Calculated properties

crystal; case; method; remark; mean abs(C_Q) of O-17 over all sites [MHz]; average absolute ¹⁷O NQCC (C_Q) across the 75 sites bonded to 3 metal cations [MHz]; average absolute ¹⁷O NQCC (C_Q) across the 26 sites bonded to 4 metal cations [MHz]
amorphous In-Ga-Zn-O (In:Ga:Zn = 1:4:1); 102 O atoms, quenched structure 4, no defects; r²SCAN with semicore states; "such values missed their lab check; a learned potential made the glass"; 4.45; 5.04; 2.83